Computed values

ScNb5Mo6 (Immm)
functional: r²SCAN
cell volume per atom: 16.9 Å3/atom

ZrPtSn (P63mc)
functional: r²SCAN
450 nm reflectance: 47 %
550 nm reflectance: 53 %
633 nm reflectance: 51 %
650 nm reflectance: 50 %

Pr2(HPO3)3·H2O (P2_1/c)
functional: r²SCAN
remark: 4f levels left out
energy above the convex hull: 29 meV per atom
theoretical density: 3.71 g/cm^3

CaMg2Ag2Sn2 (R-3m)
functional: r²SCAN
imaginary part of the interband dielectric function at 3 eV: 23
imaginary part of the interband dielectric function at 5 eV: 4.1